Calculated properties

compound & space group & method & result \\
\hline
CsKO & F-43m & HSE06 hybrid DFT & calculated VBM–CBM gap 2.95 eV \\
NH4GeBr3 & R3m & HSE06 hybrid DFT & calculated VBM–CBM gap 1.70 eV \\
CdZnCl4 & I-4 & HSE06 hybrid DFT & calculated E_g^dir 4.98 eV \\
BaAg4Sb2 & Cmmm & DFT (PBEsol) & ΔE_f -0.32 eV atom⁻¹ \\
Ca2Pb & P63/mmc & r2SCAN+rVV10, from the optical spectrum & Drude plasma energy ħω_p 1.53 eV \\
SrAg2 & P6/mmm & r2SCAN meta-GGA & calculated density 6.30 g/cm3; formation energy with respect to competing phases 15 meV/atom; cohesive energy of the solid 2.78 eV atom⁻¹; total density of states (TDOS) at E_F 0.37 per eV per atom \\
PdSeS & P212121 & vdW-DF3-opt2 & magnetization M 0.00 μB per atom \\
La2MgTl & Fm-3m & r2SCAN meta-GGA & formation energy with respect to competing phases 32 meV/atom; total density of states (TDOS) at E_F 0.99 per eV per atom \\
CaCdIn6 & Fm-3m & DFT (PBEsol) & volume per atom 24.7 Å^3/atom \\
CaLuSe2 & I41/amd & r2SCAN meta-GGA & calculated density 6.56 g/cm3; cohesive energy of the solid 4.89 eV atom⁻¹; total density of states (TDOS) at E_F 0.36 per eV per atom \\
wurtzite ZnS & - & at 0 K, r2SCAN+rVV10 & largest component of the clamped Pockels tensor 1.84 pm/V; clamped (n³r)_max 23.6 pm/V; max. n³r^S/ε (ε parallel to the field) 2.74 pm/V \\
CaCdGe2N4 & I-4 & HSE06 hybrid DFT & calculated E_g^dir 2.68 eV \\
ThRhSb & F-43m & r2SCAN meta-GGA & compression modulus 120 GPa \\
Cs2GeO3 & Cmcm & HSE06 hybrid DFT & calculated E_g^dir 4.82 eV \\
KTaH3 & Pm-3m & r2SCAN meta-GGA & calculated VBM–CBM gap 1.79 eV \\
Tl2MgF4 & I4/mmm & r2SCAN meta-GGA & calculated density 7.40 g/cm3; formation energy with respect to competing phases -6 meV/atom; cohesive energy of the solid 4.08 eV atom⁻¹ \\